alpha-cristobalite-like CO2 in P41212, (001) face, d_slab = 4.2 Å
functional: B3LYP
ionization energy: 10.58 eV

wurtzite InSb in P63mc, (10-10) face, d_slab = 11.9 Å
functional: DFT (r2SCAN)
ionization energy: 4.75 eV
lab value: InSb (F-43m): ionisation energy = 4.8 eV (photoemission threshold)